Within HISS, the (11-20) surface plane of Ti-Sn compound Ti10Sn7 [#162] (8.1 Å thick film) is found to have a density of states within about 0.2 eV of the Fermi level of 0.658 states/eV per atom.
Within OFR2, the (0001) surface plane of Ag-Al compound Ag2Al3 [#166] (10.8 Å thick film) is found to have a density of states within about 0.2 eV of the Fermi level of 0.406 states/eV per atom.